Crystal & Symmetry & System & Theory & Average isomer shift relative to InSb [mm/s] \\
\hline
GaIr$_{4}$La$_{2}$Sb$_{3}$ & P$\bar{4}$m2 & 121Sb nuclear gamma resonance (NGR) spectrum & r²SCAN & 2.62 \\